DFT results

crystal, symmetry, system, functional, remark, result
Na2MnTeO6, R3, FM, vdW-DF-cx, -, largest on-site spin moment 2.692 μ_B
ordered LiBr0.5I0.5, P4/mmm, -, LDA, doubtful, hole effective mass (harmonic mean over directions) 0.767 m0
CaSrTi2O6, P4/mmm, -, PBE0, -, theoretical band gap 4.02 eV
PbRhO3, P63/mmc, on the lattice of BaRhO3, LDA, -, electronic density of states near the Fermi level (within about 0.2 eV) 0.543 states/eV per atom
In5Ga2AlN8, P3m1, applied [1-100]–[11-20] shear of +3.38%, HSE06, -, theoretical band gap 1.20 eV
Gd3RuO7, Cmcm, under biaxial strain of -1.5% in the (010) plane, PET-OMat-S (machine-learned potential), -, strain energy 6.074 meV atom⁻¹; mean biaxial stress (tension positive) -4.921 GPa
TiSi4C5, R3m, uniaxial strain ε = +2% along [1-100], GFN1-xTB (tight binding), -, hole effective mass (harmonic mean over directions) 1.289 m0; strain energy 4.193 meV atom⁻¹; uniaxial stress σ (positive in tension) 5.955 GPa
oxammite (C2H10N2O5), -, 4 GPa, rVV10, doubtful: two programs disagree under rVV10, hole effective mass (harmonic mean over directions) 4.163 m0
PdFeCo6, Cmmm, -, LDA, -, total magnetic moment per atom 1.55 μ_B/atom
ordered MgS0.125Se0.875, P3m1, under biaxial strain of -1.5% in the (0001) plane, GLLB-SC, -, theoretical minimum direct band gap 5.063 eV
CdSbI, P2_1/m, -, rVV10, without LO-TO splitting, highest-frequency Γ mode without LO–TO splitting 174 1/cm
HfZrSiSe6, P3m1, -, PET-OMat-S (machine-learned potential), without LO-TO splitting, highest-frequency Γ mode without LO–TO splitting 227 1/cm
Pt2AgIn4, R-3m, -, LDA, -, ΔEf -0.30 eV atom⁻¹
LaInS2, R-3m, +3% biaxial strain in the (0001) plane, HSE06, -, lattice strain perpendicular to the (0001) planes -2.777 %
Ba2PdTe, R-3m, -, PBEsol, -, bulk elastic modulus 31 GPa
Sc4RhPd2Ga, R-3m, -, r2SCAN, -, theoretical band gap 0.00 eV
MgPd5In2, I4/mmm, -, GAM, -, ΔEf -0.56 eV atom⁻¹
HfOs4Zn2Ge, P4/mmm, -, WC, -, average volume per atom 14.4 A^3/atom
Mg2ScTiIr2Zn2, P-4m2, lattice fixed to that of Mg2TiVIr2Zn2, PBEsol, -, C33 208.2 GPa; C44 103.0 GPa; isotropic Poisson ratio (VRH) 0.346; longitudinal wave speed cL in a polycrystal 5.192 km/s; transverse elastic wave velocity in the polycrystal 2.518 km/s; θD from the mean sound velocity 345.5 K
Pd6SbTe2, I4mm, 7.5 GPa, r2SCAN, -, average volume per atom 18.0 A^3/atom
HfCuGa, P-62m, -, PBEsol, -, electronic density of states near the Fermi level (within about 0.2 eV) 0.290 states/eV per atom; GH 82.06 GPa; Hill-averaged Young's modulus 207.3 GPa; C11 246.8 GPa; C12 85.20 GPa; C13 109.9 GPa
ordered Sn0.5Si0.5As, I-42d, -, LDA, -, electronic density of states near the Fermi level (within about 0.2 eV) 0.104 states/eV per atom
VSn2PtS8, P2/m, -1.2% uniaxial strain along [100], rev-vdW-DF2, -, average volume per atom 20.4 A^3/atom
Hf3GeO, Cmcm, uniaxial strain ε = -2.4% along [100], r2SCAN, -, strain energy 5.263 meV atom⁻¹; uniaxial stress σ (positive in tension) -4.248 GPa
AgCuCdSiS4, I-4, -, HSE06, -, theoretical minimum direct band gap 2.178 eV; hole effective mass (harmonic mean over directions) 0.585 m0
CsScS2, R-3m, -, PBEsol, -, electron effective mass m* 0.49 m0
V3NbAl2N2, P3m1, under biaxial strain of -1.5% in the (11-20) plane, PBEsol, -, electronic density of states near the Fermi level (within about 0.2 eV) 0.592 states/eV per atom; strain energy 7.111 meV atom⁻¹; mean biaxial stress (tension positive) -6.362 GPa
Mg3MnO4, Pmmm, +1.6% biaxial strain in the (010) plane, PBEsol, -, longest center-to-vertex distance in the Mn coordination polyhedron 2.218 Å; lattice strain perpendicular to the (010) planes -1.216 %
CdMoF6, P6_3/mmc, lattice fixed to that of HgMoF6, TM, -, theoretical band gap 0.00 eV
Li2NaTaSe2S2, Fmm2, -, PBEsol, doubtful, hole effective mass (harmonic mean over directions) 1.100 m0
InAl5P2Sb4, Cm, -, r2SCAN, -, lattice parameter a 18.52 Å; unit-cell edge length b 4.241 Å; cell parameter along the c axis 8.519 Å; density ρ 4.077 g/cc; mean nearest-neighbour distance 2.521 Å; angle between the a and c axes of the conventional cell 103.6 deg
Mg2HfIn, P4/mmm, -, SCAN+rVV10, -, ΔEf -0.17 eV atom⁻¹